Calculated properties

MgO2Zn (space group P3m1), (11-20) facet, thickness t = 9.8 Å
functional: rigid-ion Morse (force field)
specific surface energy: 1.27 J m-2

HfTiN2 (space group P-6m2), (11-20) surface, 4.6 Å film
functional: DFT (PBEsol)
remark: doubtful: it includes the strain energy of another functional's geometry
specific surface energy: 2.96 J m-2